First-principles data

Formula	Case	Method	Nearest-neighbor O–In distance (4 In atoms) [Å]	Stretching force constant between oxygen and each of its 4 nearest indium atoms [eV/Å²]
zinc-blende InP	O_P, neutral, 1 unpaired electron	DFT-PBEsol	2.31	2.4